{"formula": "tetragonal Ag1 Ba1 Sn3", "sg": "I4mm", "xc": "AM05+U+SOC", "theoretical band gap [eV]": 0.00}
{"formula": "MoSnS2Se2", "sg": "Pm", "xc": "HSE", "theoretical band gap [eV]": 0.00}